r2SCAN+rVV10 predicts that a ZrSSe/SnS van der Waals heterostructure (remark: unreliable, as it has next to no gap) has an interlayer adhesion energy of 17.86 meV/Å², an interlayer distance d of 3.296 Å and an interface dipole (ID) of 0.344 eV.